When Sb2GaP3 in P3m1 is calculated with DFT (PBE), the formation energy from the elements is 0.07 eV atom⁻¹.